Simulation summary

According to r²SCAN, Dy4Zn5Ge6 (Cmc21) has a dNN(Zn–Ge) of 2.49 Å, a first-neighbor distance r(Ge–Ge) of 2.50 Å and a dNN(Dy–Ge) of 2.88 Å.
At the r²SCAN level, BaPd3F9 (C2221) shows a dNN(Pd–F) of 1.94 Å and a dNN(Ba–F) of 2.60 Å.
According to r²SCAN, monoclinic SrAu2In3 (C2/m) has a dNN(Au–In) of 2.71 Å and a dNN(Sr–Au) of 3.37 Å.
At the r2SCAN+rVV10 level, hexagonal CaSb (P-62m) shows a first-neighbor distance r(Sb–Sb) of 2.91 Å and a dNN(Ca–Sb) of 3.20 Å.
At the r²SCAN level, hexagonal ordered W0.5Mo0.5Co3 (P-6m2) shows a first-neighbor distance r(Co–Co) of 2.47 Å, a dNN(Mo–Co) of 2.54 Å and a dNN(W–Co) of 2.54 Å.
At the r2SCAN+rVV10 level, rhombohedral MnHf3Te8 (R-3m) shows a dNN(Mn–Te) of 2.80 Å and a dNN(Hf–Te) of 2.87 Å.
According to r²SCAN, tetragonal BaAu4Ge3 (P4/mmm) has a dNN(Au–Ge) of 2.63 Å and a dNN(Ba–Au) of 3.48 Å.
According to r2SCAN+rVV10, triclinic C20H22N2O10 (P-1) has a dNN(H–O) of 0.98 Å, a dNN(H–N) of 1.06 Å, a dNN(C–H) of 1.08 Å, a dNN(C–O) of 1.22 Å and a first-neighbor distance r(C–C) of 1.35 Å.
At the r²SCAN level, orthorhombic Hf2NiZn3 (Pmm2) shows a first-neighbor distance r(Zn–Zn) of 2.42 Å, a dNN(Ni–Zn) of 2.43 Å, a dNN(Hf–Ni) of 2.74 Å and a dNN(Hf–Zn) of 2.77 Å.
At the r²SCAN level, La3Cu2Si4 (C2/m) shows a dNN(Cu–Si) of 2.34 Å, a dNN(La–Cu) of 3.17 Å and a dNN(La–Si) of 3.21 Å.
At the r²SCAN level, orthorhombic MgAu4Ga (Cmmm) shows a dNN(Au–Ga) of 2.78 Å and a dNN(Mg–Au) of 2.78 Å.
According to r²SCAN, Cu2TiIn (P63/mmc) has a first-neighbor distance r(Cu–Cu) of 2.39 Å, a dNN(Cu–In) of 2.59 Å and a dNN(Cu–Ti) of 2.65 Å.